Formula & Symmetry & System & Functional & Remark & Result \\
\hline
monoclinic HfO$_2$ & No. 14 & Ta$_{\mathrm{i}}$ defect, charge -2, spin 1/2, about C1 symmetry, nucleus: O with 4 Hf at 2.16 to 2.25 Å, 3.06 Å from the atom with the most spin & HSE & this charge is never the stable one & ¹⁷O isotropic hyperfine coupling constant -53.1 MHz; A$_{dip}$(¹⁷O) (A∥ = A$_{iso}$ + 2A_dip) -8.27 MHz; ¹⁷O quadrupole coupling constant -0.71 MHz; EFG asymmetry (V$_{xx}$ − V$_{yy}$)/V$_{zz}$ 0.84; atomic spin population (Voronoi partitioning) 0.092 electrons; s-projected spin magnetization within the atom's PAW sphere 0.006 electrons \\
single titanium adatom on a bare MgO(100) surface & - & unreacted with the surface & rev-vdW-DF2 & the same calculation in r2SCAN+rVV10 missed its lab check & adsorption energy relative to the isolated gas-phase atom (positive = exothermic) 1.78 eV \\